Compound  Symmetry  Functional  Photon energy hν at the 1 per micron onset of direct absorption [eV]  Calculated absorption onset relative to the band gap [eV]  Photon energy hν at the 10 per micron onset of direct absorption [eV]  Direct optical absorption coefficient α at λ = 589 nm [per μm]  η_max of an ideal 0.5 μm thick solar cell (direct transitions only) [%]
F5V  P2_12_12_1  r2SCAN+rVV10 shifted to the HSE06 gap  5.00  0.02  5.34  0.00  0.0
Br6CsTl5  C2/m  r2SCAN+rVV10 shifted to the HSE06 gap  3.40  0.09  4.01  0.00  1.7
CdFr2S2  Ibam  r2SCAN+rVV10 shifted to the HSE06 gap  3.01  0.12  4.11  0.00  4.2
CH8BLiN2O  C2/c  r2SCAN+rVV10 shifted to the HSE06 gap  7.28  0.15  7.47  0.00  0.0
Cr2GaNa3S6  C2/m  r2SCAN shifted to the HSE06 gap  2.99  0.14  3.12  0.00  4.5
La2O5Zn2  Pnma  r2SCAN shifted to the HSE06 gap  4.99  1.59  5.48  0.00  0.0
C7H18Br2N4OPdS  P-1  r2SCAN+rVV10 shifted to the HSE06 gap  4.18  0.02  4.35  0.00  0.0
CaGe6Na2O14  C2  r2SCAN shifted to the HSE06 gap  5.12  0.35  6.04  0.00  0.0